Simulation summary

decomposition of surface-bound SiH₄ to surface-bound SiH₃ and H on Mo(321) with 7.2 coadsorbed Cl atoms per nm², slab area 1.11 × 10⁻¹⁴ cm² per cell by RPBE//rev-vdW-DF2 -> Ea,rev (from separately adsorbed products) 1.53 eV, saddle-point energy with respect to the gaseous reactant 0.23 eV